As2 Cs24 Se1 Sn7 Te22 [P1], spin-unpolarized by HSEsol => formation energy -0.94 eV per atom
J-phase Y4Si2O7N2 by DFT-r2SCAN => formation energy -3.21 eV per atom